Simulation summary

Task: estimate the HSE06 on r²SCAN geometries result for an O atom (neighbours Ga at 1.80 Å (which has 4 O), Zn at 1.86 Å (4 O), In at 2.18 Å (6 O); 2.37 Å from the defect) at interstitial H (charge 0; as H on metal; nearest metals Zn at 1.9 Å, In at 2.7 Å, Ga at 2.9 Å, Ga at 3.2 Å and In at 3.2 Å) in a-InGaZnO$_4$ (remark: a learned potential made the glass; the structure isn't a minimum in HSE06; this form is never the stable one in HSE06).
Answer: Fermi contact coupling A$_{iso}$ of ¹⁷O -36.8 MHz, ¹⁷O hyperfine principal value (smallest in magnitude) -13.6 MHz, principal ¹⁷O HFCC (middle in magnitude) -13.9 MHz and largest-magnitude principal component of the oxygen-17 hyperfine interaction -82.8 MHz

Q: What does HSE06 on r²SCAN geometries give for an O atom (neighbours Ga at 1.81 Å (which has 4 O), Zn at 1.89 Å (3 O), Zn at 1.96 Å (4 O); 3.1 Å from the defect) at an O vacancy (charge +1; the missing O was bonded to 2 Ga and 1 Zn; nearest metals Zn at 1.9 Å, Ga at 2.1 Å, Ga at 2.3 Å, Ga at 3.5 Å and Zn at 3.8 Å) in amorphous Ga-Zn-O with Ga:Zn = 2:1 (remark: not checked against measurements; a learned potential made the glass; this form is never the stable one in HSE06)?
A: The Fermi contact coupling A$_{iso}$ of ¹⁷O is -51.9 MHz, the ¹⁷O hyperfine principal value (smallest in magnitude) is -42.2 MHz, the principal ¹⁷O HFCC (middle in magnitude) is -42.4 MHz and the largest-magnitude principal component of the oxygen-17 hyperfine interaction is -71.0 MHz.

Task: estimate the r2SCAN result for an O atom (neighbours Ga at 1.82 Å (which has 4 O), Zn at 1.95 Å (3 O), Zn at 1.99 Å (4 O); 2.47 Å from the defect) at an O vacancy (charge +1; the missing O was bonded to 1 Ga and 3 Zn; nearest metals Zn at 1.4 Å, Zn at 2.1 Å, Zn at 2.2 Å, Ga at 2.3 Å and Zn at 3.4 Å) in amorphous Ga-Zn-O with Ga:Zn = 1:5 (remark: not checked against measurements; a learned potential made the glass; this form is never the stable one in HSE06).
Answer: Fermi contact coupling A$_{iso}$ of ¹⁷O -29.4 MHz, ¹⁷O hyperfine principal value (smallest in magnitude) -21.9 MHz, principal ¹⁷O HFCC (middle in magnitude) -22.0 MHz and largest-magnitude principal component of the oxygen-17 hyperfine interaction -44.2 MHz

Q: What does HSE06 on r²SCAN geometries give for an O atom (neighbours Zn at 1.92 Å (which has 4 O), In at 2.20 Å (6 O), In at 2.28 Å (6 O), In at 2.31 Å (6 O); H at 2.24 Å; 2.24 Å from the defect) at interstitial H (charge 0; as H on metal; nearest metals Zn at 1.7 Å, Zn at 1.8 Å, In at 2.3 Å, In at 2.7 Å and Zn at 3.5 Å) in amorphous In-Zn-O with In:Zn = 1:2 (remark: a learned potential made the glass; this form is never the stable one in HSE06)?
A: The Fermi contact coupling A$_{iso}$ of ¹⁷O is -41.3 MHz, the ¹⁷O hyperfine principal value (smallest in magnitude) is -17.3 MHz, the principal ¹⁷O HFCC (middle in magnitude) is -17.5 MHz and the largest-magnitude principal component of the oxygen-17 hyperfine interaction is -89.2 MHz.

Q: What does HSE06 on r²SCAN geometries give for an O atom (neighbours Zn at 1.90 Å (which has 4 O), Zn at 1.96 Å (4 O), In at 2.10 Å (5 O), Zn at 2.13 Å (4 O); 2.4 Å from the defect) at interstitial H (charge 0; as H on metal; nearest metals Zn at 1.7 Å, In at 2.2 Å, Zn at 2.4 Å, Zn at 2.6 Å and Zn at 3.2 Å) in amorphous In-Ga-Zn-O (In:Ga:Zn = 1:1:2) (remark: a learned potential made the glass; the structure isn't a minimum in HSE06; this form is never the stable one in HSE06)?
A: The Fermi contact coupling A$_{iso}$ of ¹⁷O is -47.4 MHz, the ¹⁷O hyperfine principal value (smallest in magnitude) is -27.3 MHz, the principal ¹⁷O HFCC (middle in magnitude) is -27.6 MHz and the largest-magnitude principal component of the oxygen-17 hyperfine interaction is -87.3 MHz.

Q: What does LAK on r²SCAN geometries give for an O atom (neighbours Zn at 1.97 Å (which has 4 O), Zn at 1.97 Å (4 O), Zn at 1.98 Å (4 O), Zn at 2.02 Å (4 O); 2.38 Å from the defect) at interstitial H (charge 0; as H on metal; nearest metals Zn at 1.7 Å, Zn at 1.7 Å, Zn at 2.6 Å, Zn at 2.8 Å and Zn at 2.9 Å) in amorphous In-Zn-O with In:Zn = 1:5 (remark: a learned potential made the glass; this form is never the stable one in HSE06)?
A: The Fermi contact coupling A$_{iso}$ of ¹⁷O is -50.4 MHz, the ¹⁷O hyperfine principal value (smallest in magnitude) is -30.1 MHz, the principal ¹⁷O HFCC (middle in magnitude) is -30.4 MHz and the largest-magnitude principal component of the oxygen-17 hyperfine interaction is -90.8 MHz.

Q: What does HSE06 on r²SCAN geometries give for an O atom (neighbours Ga at 1.85 Å (which has 4 O), Zn at 1.92 Å (4 O), In at 2.08 Å (4 O); 3.16 Å from the defect) at an O vacancy holding one H (charge 0; as H on metal; the missing O was bonded to 1 In and 2 Ga; nearest metals Ga at 1.9 Å, In at 1.9 Å, Ga at 2.1 Å, Ga at 3.1 Å and Ga at 3.6 Å) in amorphous In-Ga-Zn-O (In:Ga:Zn = 2:3:1) (remark: not checked against measurements; a learned potential made the glass; this form is never the stable one in HSE06)?
A: The Fermi contact coupling A$_{iso}$ of ¹⁷O is -59.5 MHz, the ¹⁷O hyperfine principal value (smallest in magnitude) is -50.6 MHz, the principal ¹⁷O HFCC (middle in magnitude) is -50.9 MHz and the largest-magnitude principal component of the oxygen-17 hyperfine interaction is -76.9 MHz.

Q: What does HSE06 on r²SCAN geometries give for an O atom (neighbours Ga at 1.89 Å (which has 3 O), Ga at 1.93 Å (5 O), Ga at 1.94 Å (4 O); 3.05 Å from the defect) at an O vacancy (charge +1; the missing O was bonded to 3 Ga; nearest metals Ga at 1.8 Å, Ga at 2.5 Å, Ga at 2.7 Å, In at 3.0 Å and Ga at 3.3 Å) in amorphous In-Ga-O with In:Ga = 1:1 (remark: not checked against measurements; a learned potential made the glass; it may ionize in a larger cell; this form is never the stable one in HSE06)?
A: The Fermi contact coupling A$_{iso}$ of ¹⁷O is -76.3 MHz, the ¹⁷O hyperfine principal value (smallest in magnitude) is -68.7 MHz, the principal ¹⁷O HFCC (middle in magnitude) is -69.1 MHz and the largest-magnitude principal component of the oxygen-17 hyperfine interaction is -91.2 MHz.

Task: estimate the HSE06 on r²SCAN geometries result for an O atom (neighbours Ga at 1.84 Å (which has 4 O), Ga at 1.89 Å (5 O), Ga at 2.03 Å (5 O); H at 1.88 Å; 1.88 Å from the defect) at interstitial H (charge 0; as H on metal; nearest metals Ga at 2.0 Å, Ga at 2.4 Å, Ga at 2.9 Å, Ga at 3.0 Å and Ga at 3.0 Å) in amorphous Ga-Zn-O with Ga:Zn = 5:1 (remark: a learned potential made the glass; this form is never the stable one in HSE06).
Answer: Fermi contact coupling A$_{iso}$ of ¹⁷O -76.0 MHz, ¹⁷O hyperfine principal value (smallest in magnitude) -54.0 MHz, principal ¹⁷O HFCC (middle in magnitude) -54.0 MHz and largest-magnitude principal component of the oxygen-17 hyperfine interaction -121 MHz

Q: What does r2SCAN give for an O atom (neighbours Zn at 1.87 Å (which has 4 O), Zn at 1.96 Å (4 O), In at 2.10 Å (5 O); H at 2.27 Å; 2.27 Å from the defect) at interstitial H (charge 0; as H on metal; nearest metals Zn at 1.8 Å, Zn at 1.8 Å, In at 2.1 Å, Zn at 2.9 Å and In at 3.5 Å) in amorphous In-Ga-Zn-O (In:Ga:Zn = 5:1:6) (remark: a learned potential made the glass; the structure isn't a minimum in HSE06; this form is never the stable one in HSE06)?
A: The Fermi contact coupling A$_{iso}$ of ¹⁷O is -27.2 MHz, the ¹⁷O hyperfine principal value (smallest in magnitude) is -4.6 MHz, the principal ¹⁷O HFCC (middle in magnitude) is -4.9 MHz and the largest-magnitude principal component of the oxygen-17 hyperfine interaction is -72.1 MHz.

Task: estimate the r2SCAN result for an O atom (neighbours Zn at 1.92 Å (which has 4 O), Zn at 2.02 Å (4 O), Zn at 2.04 Å (4 O), In at 2.16 Å (5 O); 2.46 Å from the defect) at interstitial H (charge 0; as H on metal; nearest metals Zn at 1.8 Å, Zn at 1.8 Å, Zn at 2.4 Å, Zn at 3.0 Å and Zn at 3.1 Å) in amorphous In-Zn-O with In:Zn = 1:3 (remark: a learned potential made the glass; the structure isn't a minimum in HSE06; this form is never the stable one in HSE06).
Answer: Fermi contact coupling A$_{iso}$ of ¹⁷O -23.7 MHz, ¹⁷O hyperfine principal value (smallest in magnitude) -6.3 MHz, principal ¹⁷O HFCC (middle in magnitude) -6.5 MHz and largest-magnitude principal component of the oxygen-17 hyperfine interaction -58.3 MHz

Q: What does HSE06 on r²SCAN geometries give for an O atom (neighbours Ga at 1.85 Å (which has 4 O), Ga at 1.88 Å (4 O), Zn at 2.05 Å (5 O); 2.89 Å from the defect) at an O vacancy holding one H (charge 0; as H on metal; the missing O was bonded to 1 In and 2 Ga; nearest metals In at 1.7 Å, Ga at 1.8 Å, In at 2.7 Å, Ga at 2.8 Å and Ga at 3.3 Å) in amorphous In-Ga-Zn-O (In:Ga:Zn = 1:2:1) (remark: not checked against measurements; a learned potential made the glass; it may ionize in a larger cell; this form is never the stable one in HSE06)?
A: The Fermi contact coupling A$_{iso}$ of ¹⁷O is -101 MHz, the ¹⁷O hyperfine principal value (smallest in magnitude) is -90.0 MHz, the principal ¹⁷O HFCC (middle in magnitude) is -90.0 MHz and the largest-magnitude principal component of the oxygen-17 hyperfine interaction is -124 MHz.

Q: What does r2SCAN give for an O atom (neighbours Ga at 1.82 Å (which has 3 O), Ga at 1.86 Å (4 O), Zn at 1.90 Å (4 O); 3.04 Å from the defect) at an O vacancy (charge +1; the missing O was bonded to 2 Ga and 1 Zn; nearest metals Ga at 1.9 Å, Ga at 1.9 Å, Zn at 2.8 Å, Ga at 3.2 Å and Ga at 3.3 Å) in amorphous In-Ga-Zn oxide (In:Ga:Zn = 1:3:2) (remark: not checked against measurements; a learned potential made the glass; this form is never the stable one in HSE06)?
A: The Fermi contact coupling A$_{iso}$ of ¹⁷O is -28.3 MHz, the ¹⁷O hyperfine principal value (smallest in magnitude) is -15.8 MHz, the principal ¹⁷O HFCC (middle in magnitude) is -16.1 MHz and the largest-magnitude principal component of the oxygen-17 hyperfine interaction is -53.1 MHz.

Task: estimate the r2SCAN result for an O atom (neighbours Ga at 1.86 Å (which has 4 O), Ga at 1.87 Å (3 O), Zn at 2.10 Å (5 O); 3.18 Å from the defect) at an O vacancy (charge +1; the missing O was bonded to 2 Ga and 1 Zn; nearest metals Ga at 1.7 Å, Zn at 2.6 Å, Zn at 3.1 Å, Ga at 3.2 Å and Zn at 3.5 Å) in amorphous In-Ga-Zn-O (In:Ga:Zn = 1:3:6) (remark: not checked against measurements; a learned potential made the glass; this form is never the stable one in HSE06).
Answer: Fermi contact coupling A$_{iso}$ of ¹⁷O -72.3 MHz, ¹⁷O hyperfine principal value (smallest in magnitude) -63.2 MHz, principal ¹⁷O HFCC (middle in magnitude) -63.4 MHz and largest-magnitude principal component of the oxygen-17 hyperfine interaction -90.3 MHz

Task: estimate the LAK on r²SCAN geometries result for an O atom (neighbours Ga at 1.82 Å (which has 3 O), Ga at 1.86 Å (5 O), In at 2.11 Å (6 O); 3.04 Å from the defect) at an O vacancy (charge +1; the missing O was bonded to 1 Ga and 2 Zn; nearest metals Ga at 1.8 Å, Zn at 2.0 Å, Zn at 2.3 Å, Ga at 3.2 Å and Ga at 3.5 Å) in amorphous In-Ga-Zn-O (In:Ga:Zn = 1:4:1) (remark: not checked against measurements; a learned potential made the glass; this form is never the stable one in HSE06).
Answer: Fermi contact coupling A$_{iso}$ of ¹⁷O -46.3 MHz, ¹⁷O hyperfine principal value (smallest in magnitude) -39.7 MHz, principal ¹⁷O HFCC (middle in magnitude) -40.0 MHz and largest-magnitude principal component of the oxygen-17 hyperfine interaction -59.3 MHz

Q: What does r2SCAN give for an O atom (neighbours Ga at 1.84 Å (which has 3 O), Ga at 1.89 Å (5 O), Ga at 1.90 Å (4 O); 2.74 Å from the defect) at an O vacancy (charge +1; the missing O was bonded to 2 In and 2 Ga; nearest metals Ga at 1.8 Å, In at 2.1 Å, In at 2.2 Å, Ga at 2.5 Å and Ga at 3.8 Å) in amorphous In-Ga-O with In:Ga = 1:2 (remark: not checked against measurements; a learned potential made the glass; this form is never the stable one in HSE06)?
A: The Fermi contact coupling A$_{iso}$ of ¹⁷O is -58.3 MHz, the ¹⁷O hyperfine principal value (smallest in magnitude) is -47.1 MHz, the principal ¹⁷O HFCC (middle in magnitude) is -47.5 MHz and the largest-magnitude principal component of the oxygen-17 hyperfine interaction is -80.3 MHz.

Task: estimate the r2SCAN result for an O atom (neighbours Ga at 1.81 Å (which has 5 O), Ga at 1.83 Å (3 O), Zn at 2.04 Å (5 O); 2.73 Å from the defect) at an O vacancy (charge +1; the missing O was bonded to 1 In and 2 Ga; nearest metals Ga at 1.6 Å, Ga at 2.0 Å, In at 2.5 Å, Zn at 3.4 Å and Zn at 3.5 Å) in amorphous In-Ga-Zn oxide (In:Ga:Zn = 2:1:2) (remark: not checked against measurements; a learned potential made the glass; the structure isn't a minimum in HSE06; it may ionize in a larger cell; this form is never the stable one in HSE06).
Answer: Fermi contact coupling A$_{iso}$ of ¹⁷O -49.5 MHz, ¹⁷O hyperfine principal value (smallest in magnitude) -39.2 MHz, principal ¹⁷O HFCC (middle in magnitude) -39.6 MHz and largest-magnitude principal component of the oxygen-17 hyperfine interaction -69.8 MHz

Q: What does LAK on r²SCAN geometries give for an O atom (neighbours Ga at 1.83 Å (which has 4 O), Zn at 2.07 Å (4 O), Zn at 2.07 Å (4 O), Zn at 2.08 Å (3 O); 3.25 Å from the defect) at an O vacancy (charge +1; the missing O was bonded to 2 Ga and 1 Zn; nearest metals Ga at 1.5 Å, Ga at 2.0 Å, Zn at 2.1 Å, Ga at 3.3 Å and Ga at 3.4 Å) in amorphous Ga-Zn oxide (Ga:Zn = 1:1) (remark: not checked against measurements; a learned potential made the glass; this form is never the stable one in HSE06)?
A: The Fermi contact coupling A$_{iso}$ of ¹⁷O is -36.2 MHz, the ¹⁷O hyperfine principal value (smallest in magnitude) is -26.4 MHz, the principal ¹⁷O HFCC (middle in magnitude) is -26.8 MHz and the largest-magnitude principal component of the oxygen-17 hyperfine interaction is -55.5 MHz.

Q: What does HSE06 on r²SCAN geometries give for an O atom (neighbours Ga at 1.85 Å (which has 4 O), Ga at 1.95 Å (5 O), In at 2.11 Å (5 O); 2.94 Å from the defect) at an O vacancy (charge +1; the missing O was bonded to 1 In and 2 Ga; nearest metals Ga at 1.8 Å, Ga at 2.0 Å, In at 2.1 Å, Ga at 3.6 Å and Ga at 3.6 Å) in amorphous In-Ga oxide (In:Ga = 1:5) (remark: not checked against measurements; a learned potential made the glass; this form is never the stable one in HSE06)?
A: The Fermi contact coupling A$_{iso}$ of ¹⁷O is -64.1 MHz, the ¹⁷O hyperfine principal value (smallest in magnitude) is -55.0 MHz, the principal ¹⁷O HFCC (middle in magnitude) is -56.1 MHz and the largest-magnitude principal component of the oxygen-17 hyperfine interaction is -81.3 MHz.

Q: What does r2SCAN give for an O atom (neighbours Ga at 1.89 Å (which has 4 O), Zn at 2.12 Å (4 O), In at 2.12 Å (5 O), In at 2.20 Å (5 O); 2.66 Å from the defect) at interstitial H (charge 0; as H on metal; nearest metals Zn at 1.7 Å, Ga at 2.5 Å, In at 2.8 Å, Ga at 2.9 Å and In at 2.9 Å) in amorphous In-Ga-Zn oxide (In:Ga:Zn = 3:2:1) (remark: a learned potential made the glass; this form is never the stable one in HSE06)?
A: The Fermi contact coupling A$_{iso}$ of ¹⁷O is -15.6 MHz, the ¹⁷O hyperfine principal value (smallest in magnitude) is -7.2 MHz, the principal ¹⁷O HFCC (middle in magnitude) is -7.2 MHz and the largest-magnitude principal component of the oxygen-17 hyperfine interaction is -32.3 MHz.

Q: What does r2SCAN give for an O atom (neighbours In at 2.11 Å (which has 5 O), In at 2.17 Å (5 O), In at 2.28 Å (5 O), In at 2.33 Å (5 O); 2.75 Å from the defect) at an O vacancy (charge +1; the missing O was bonded to 4 In; nearest metals In at 2.0 Å, In at 2.2 Å, In at 2.3 Å, In at 3.0 Å and Ga at 3.2 Å) in amorphous In-Ga-O with In:Ga = 3:1 (remark: not checked against measurements; a learned potential made the glass; it may ionize in a larger cell; this form is never the stable one in HSE06)?
A: The Fermi contact coupling A$_{iso}$ of ¹⁷O is -68.9 MHz, the ¹⁷O hyperfine principal value (smallest in magnitude) is -60.2 MHz, the principal ¹⁷O HFCC (middle in magnitude) is -60.3 MHz and the largest-magnitude principal component of the oxygen-17 hyperfine interaction is -86.2 MHz.

Task: estimate the LAK on r²SCAN geometries result for an O atom (neighbours Zn at 1.98 Å (which has 3 O), In at 2.09 Å (5 O), In at 2.16 Å (6 O), In at 2.23 Å (4 O); 2.53 Å from the defect) at an O vacancy holding one H (charge 0; as H on metal; the missing O was bonded to 2 In and 2 Zn; nearest metals Zn at 1.9 Å, In at 2.0 Å, Zn at 2.0 Å, In at 2.5 Å and In at 3.5 Å) in amorphous In-Ga-Zn oxide (In:Ga:Zn = 2:1:3) (remark: not checked against measurements; a learned potential made the glass; it may ionize in a larger cell; this form is never the stable one in HSE06).
Answer: Fermi contact coupling A$_{iso}$ of ¹⁷O -46.3 MHz, ¹⁷O hyperfine principal value (smallest in magnitude) -37.8 MHz, principal ¹⁷O HFCC (middle in magnitude) -37.9 MHz and largest-magnitude principal component of the oxygen-17 hyperfine interaction -63.0 MHz